binary-encounter-Bethe (BEB) theory on G0W0 levels//ωB97X-D3(BJ) run on gaseous MnCl3, name: manganese trichloride (remark: not checked against measurements) finished: maximum total EI cross section = 13.1 Å², electron energy at the peak of the ionisation cross section = 74 eV
binary-encounter-Bethe (BEB) theory on G0W0 levels//ωB97X-D3(BJ) run on gaseous Ir(dmae)2, name: bis(2-dimethylaminoethoxo)iridium (remark: not checked against measurements) finished: maximum total EI cross section = 42.8 Å², electron energy at the peak of the ionisation cross section = 73 eV
binary-encounter-Bethe (BEB) theory on G0W0 levels//ωB97X-D3(BJ) run on gaseous RuCl2(CO), name: carbonyldichlororuthenium (remark: not checked against measurements) finished: maximum total EI cross section = 15.2 Å², electron energy at the peak of the ionisation cross section = 76 eV
binary-encounter-Bethe (BEB) theory on G0W0 levels//ωB97X-D3(BJ) run on gaseous LaCl3(SMe2), name: trichloro(dimethyl sulfide)lanthanum (remark: not checked against measurements) finished: maximum total EI cross section = 26.0 Å², electron energy at the peak of the ionisation cross section = 67 eV
binary-encounter-Bethe (BEB) theory on G0W0 levels//ωB97X-D3(BJ) run on gaseous SiMeBr, name: bromo(methyl)silicon (remark: this method missed its lab check) finished: maximum total EI cross section = 11.4 Å²
binary-encounter-Bethe (BEB) theory on G0W0 levels//ωB97X-D3(BJ) run on gaseous AlH2(nPr), name: dihydrido(propyl)aluminium (remark: this method missed its lab check) finished: maximum total EI cross section = 13.1 Å²
binary-encounter-Bethe (BEB) theory on Hartree-Fock orbitals with an ωB97M-V threshold run on gaseous AlMe2(NCO), name: (isocyanato)dimethylaluminium (remark: this method missed its lab check) finished: maximum total EI cross section = 12.5 Å²
binary-encounter-Bethe (BEB) theory on G0W0 levels//ωB97X-D3(BJ) run on gaseous TiCp(NMe2), name: (cyclopentadienyl)(dimethylamido)titanium (remark: not checked against measurements) finished: maximum total EI cross section = 26.1 Å², electron energy at the peak of the ionisation cross section = 72 eV
binary-encounter-Bethe (BEB) theory on G0W0 levels//ωB97X-D3(BJ) run on gaseous Zr(OH)4, name: tetrahydroxozirconium (remark: not checked against measurements) finished: maximum total EI cross section = 13.1 Å², electron energy at the peak of the ionisation cross section = 88 eV
binary-encounter-Bethe (BEB) theory on Hartree-Fock orbitals with an ωB97M-V threshold run on gaseous Si(OMe)2, name: dimethoxosilicon (remark: this method missed its lab check) finished: maximum total EI cross section = 11.3 Å²
binary-encounter-Bethe (BEB) theory on Hartree-Fock orbitals with an ωB97M-V threshold run on gaseous Ge(NH2), name: amidogermanium (remark: this method missed its lab check) finished: maximum total EI cross section = 6.79 Å²
binary-encounter-Bethe (BEB) theory on G0W0 levels//ωB97X-D3(BJ) run on gaseous TaCl4(NC4H8), name: tetrachloro(pyrrolidino)tantalum (remark: not checked against measurements) finished: maximum total EI cross section = 31.2 Å², electron energy at the peak of the ionisation cross section = 70 eV
binary-encounter-Bethe (BEB) theory on G0W0 levels//ωB97X-D3(BJ) run on gaseous SiMe3I, name: iodotrimethylsilane (remark: this method missed its lab check) finished: maximum total EI cross section = 18.6 Å²
binary-encounter-Bethe (BEB) theory on Hartree-Fock orbitals with an ωB97M-V threshold run on gaseous AsF2Br, name: bromodifluoroarsine (remark: this method missed its lab check) finished: maximum total EI cross section = 8.29 Å²